DFT results

| compound | system | functional | remark | +2/+1 CTL referenced to the VBM of amorphous Si3N4 [eV] |
|---|---|---|---|---|
| near-interfacial Si_i defect in a SiO2/Si3N4 stack | 2.3 Å into the amorphous Si3N4 from interface 1, bonded to 2 N at charge +2, bonded to 1 N + 3 Si at charge -2 | TASK | one site in one model; the glass itself may hold the carrier; its rebonding leaves an atom further out short of a bond; not converged with the cell's size; the same calculation in HSE06 missed its lab check | 0.40 |